First-principles data

1. Si(110) surface with each topmost Si atom bonded to one F atom, etch step (*Si)SiF3 → *SiF + SiF2(g) (SiF2 leaving; once the site has reacted with 2 F2), 1.25 nm² supercell: RPBE//r2SCAN+rVV10 (remark: r2SCAN+rVV10 missed its lab check on barriers) E_act 1.33 eV